formula & system & method & remark & shortest O(adsorbate)-Mo(surface) bond length [Å] & shortest Hf(adsorbate)-O(surface) bond length [Å] & largest change in hafnium-oxygen bond length on adsorption [Å] & largest change in carbon-oxygen bond length on adsorption [Å] & largest Δd(C-C) on adsorption [Å] \\
\hline
Hf(OtBu)4 adsorbed on Mo(110), with half a layer of O in threefold hollows (2×1) & coverage 0.55 per nm², intact & r2SCAN+rVV10 & at best metastable, as a reacted form is lower in r2SCAN+rVV10 & 2.30 & 2.10 & 0.305 & 0.059 & -0.014 \\